Calculated properties

When Co4PdNi in Amm2 is calculated with hybrid DFT (HSE06) (remark: doubtful: it includes the strain energy of another functional's geometry), the energy of formation is -0.01 eV per atom.
When TaSnS4 in P21/m is calculated with rev-vdW-DF2 (remark: doubtful: it includes the strain energy of another functional's geometry), the energy of formation is -0.79 eV per atom.
When Na4In3RhSe8 in R-3m is calculated with rev-vdW-DF2 (remark: doubtful: it includes the strain energy of another functional's geometry), the energy of formation is -0.77 eV per atom.
We ran WC on CoNi4Cu5 in C2/m (remark: doubtful: it includes the strain energy of another functional's geometry) and found that its energy of formation is 0.07 eV per atom.
Measurements on CaWO4 (I41/a) find a formation enthalpy of -2.8418 eV/atom (single crystal, 298 K). When CaWO4 in I41/a is calculated with DFT (r2SCAN), the energy of formation is -2.88 eV per atom.
We ran DFT-PBEsol on La4PtNi3 in Pmm2 and found that its energy of formation is -0.49 eV per atom.
When MoReS4 in Pc is calculated with PET-OMat-S (machine-learned potential) (remark: doubtful: it includes the strain energy of another functional's geometry), the energy of formation is -0.61 eV per atom.
We ran r²SCAN+D3(BJ) on HfZr2Se3S3 in Cm and found that its energy of formation is -1.72 eV per atom.
When RbHgBr3 in C2/m is calculated with SevenNet-0 (machine-learned potential), the energy of formation is -1.12 eV per atom.
When Ti3Pd3Ge2Si in P-62m is calculated with PET-OMat-S (machine-learned potential), the energy of formation is -0.73 eV per atom.
When BaPtAuBi2 in P21/m is calculated with r²SCAN+SOC (remark: doubtful: it includes the strain energy of another functional's geometry), the energy of formation is -0.61 eV per atom.
We ran DFT-PBEsol on Cu2HfSe3 in P21/m and found that its energy of formation is -0.71 eV per atom.
When CsRbSrSe2O8 in R3m is calculated with MACE-MPA-0 (machine-learned potential), the energy of formation is -1.68 eV per atom.
We ran N12 on Ti2Ru3Al in P4/mmm and found that its energy of formation is -0.73 eV per atom.
When Co9Ag7 in P3m1 is calculated with PET-OMat-S (machine-learned potential), the energy of formation is 0.27 eV per atom.
When Cu4CdHgSi2O8 in Pm is calculated with DFT (r2SCAN), the energy of formation is -1.45 eV per atom.
When LiSnBr3 in P21/m is calculated with MS-PBEl (remark: doubtful: it includes the strain energy of another functional's geometry), the energy of formation is -1.08 eV per atom.
We ran PET-MAD-S 1.6 (machine-learned potential) on Ca5InGa2 in I4/mcm and found that its energy of formation is -0.48 eV per atom.
When MoIr in P4/mmm is calculated with hybrid DFT (HSE06) (remark: doubtful: it includes the strain energy of another functional's geometry), the energy of formation is -0.33 eV per atom.
We ran PET-OMAD-S (machine-learned potential) on Ir4Bi3AsS4 in R3 and found that its energy of formation is -0.36 eV per atom.
We ran DFT-PBEsol on YAg2GaAl in P4/nmm and found that its energy of formation is -0.39 eV per atom.
When Cs3KSc2In2O8 in C2/m is calculated with SevenNet-l3i5 (machine-learned potential), the energy of formation is -2.00 eV per atom.
We ran MACE-MPA-0 (machine-learned potential) on V3CrFe10 in Amm2 and found that its energy of formation is -0.04 eV per atom.
We ran DFT (r2SCAN) on OsTlO3 in R-3 and found that its energy of formation is -0.96 eV per atom.